Formula, Symmetry, Functional, Remark, ΔE_mix vs. Cmmm MnAlB and Cmmm CrAlB [meV per atom]
MnCrAl₂B₂, C2/m, TM, doubtful: it includes the strain energy of another functional's geometry, 0.913